DFT results

We ran RPBE//r2SCAN+rVV10 on the etch step (*Si)(*SiH)2SiH + H2(g) → (*SiH)2SiH2 + *SiH (H2 breaking the Si-Si back bond) on (110) surface of silicon with every outermost atom terminated by a single hydrogen atom (cell area 1.25 nm²) (remark: not checked against measurements) and found that its adsorption energy ΔE$_{ads}$ of the unreacted species (more negative = more strongly bound) is 0.01 eV and its ΔE$_{rxn}$ from isolated reactants to product is 0.53 eV.
When the etch step (*O)2SiF2 + CF2(g) → (*O)SiF2-CF2-*O (CF2 inserting into the Si-O back bond) on amorphous SiO$_2$ slab carrying 4.1 F atoms per nm² of surface (Si–F = 1.56/1.58 Å and Si–O = 1.60/1.61 Å for one Si of the site before scission of its 1.61 Å bond, 1.45 nm² supercell) is calculated with rev-vdW-DF2//r2SCAN+rVV10 (remark: not checked against measurements; one patch of a glass that a learned potential made; one site of one small amorphous model; the surface is metastable, as it has a lower form), the adsorption energy ΔE$_{ads}$ of the unreacted species (more negative = more strongly bound) is -0.23 eV, the ΔE$_{rxn}$ from isolated reactants to product is -0.71 eV and the relative energy of the product at the best site found (separated reactants as zero) is -0.88 eV.